Simulation summary

DFT-r2SCAN run on cubic germanium [No. 227], pulled along [100] under a steady isostatic pressure of 8 GPa, otherwise free to deform, stress and strain zeroed after pressurization (remark: past the first instability in r2SCAN) finished: shortest Ge–Ge bond length at peak stress among bonds present in the unstrained crystal = 2.5 Å, longest Ge–Ge bond length at peak stress (bonds as defined in the unstrained crystal) = 2.50 Å